## methylated amorphous SiO2 as a model for SiOCH, with 2.8 Si–CH3 nm⁻² and 1.4 OH nm⁻², reaction O-H* + Ru(PhEt)(Et-chd) → O-Ru(Et-chd)(PhEt·H)* (Ru(PhEt)(Et-chd) = (1-ethyl-1,4-cyclohexadiene)(ethylbenzene)ruthenium), 1.45 nm² surface unit cell
r2SCAN+rVV10 results
remark: one patch of a glass that a learned potential made; the slab may have a lower form
H–C separation at the saddle point for the bond that forms: 1.41 Å
Ru–O separation at the saddle point for the bond that forms: 2.28 Å
O–H separation at the saddle point for the bond that breaks: 1.22 Å
lower bound on the imaginary frequency of the transition state: 1169 cm-1

## Si(100)-(2×1):H with one H per dimer atom, reaction Si-H* + RuCpEt(CO)2 → Si-Ru(C5H5)(CO)2* + C2H6 (RuCpEt(CO)2 = dicarbonyl(cyclopentadienyl)(ethyl)ruthenium), 1.18 nm² surface unit cell
r2SCAN+rVV10 results
H–C separation at the saddle point for the bond that forms: 1.30 Å
Ru–Si separation at the saddle point for the bond that forms: 3.94 Å
Si–H separation at the saddle point for the bond that breaks: 2.17 Å
Ru–C separation at the saddle point for the bond that breaks: 2.40 Å
lower bound on the imaginary frequency of the transition state: 698 cm-1

## hydroxylated α-Al2O3(0001), with 15.3 bridging OH per nm², reaction O-H* + ZnEt2 → O-ZnEt* + C2H6 (first ligand exchange), 1.37 nm² cell
r2SCAN+rVV10 results
TS distance between the H and C atoms that become bonded: 1.33 Å
TS distance between the Zn and O atoms that become bonded: 2.76 Å
transition-state interatomic distance of the O–H bond broken in the reaction: 1.34 Å
transition-state interatomic distance of the Zn–C bond broken in the reaction: 2.21 Å
lower bound on the imaginary frequency of the transition state: 968 cm-1

## otherwise hydrogen-covered 4H-SiC(11-20), reaction SiH3* → SiH2* + H* (decomposition of an adsorbed fragment; the group's H moves to a surface C atom that is bonded to its site) at two bonded surface atoms (Si-SiH3 and bare C), surface cell area 1.07 nm²
r2SCAN+rVV10 results
TS distance between the H and C atoms that become bonded: 1.58 Å
transition-state interatomic distance of the Si–H bond broken in the reaction: 1.73 Å
lower bound on the imaginary frequency of the transition state: 1614 cm-1